Computed values

r²SCAN run on amorphous As23Ga23Ge21Se33 (remark: a learned potential made the glass) finished: total dielectric constant (electronic + ionic) = 16.587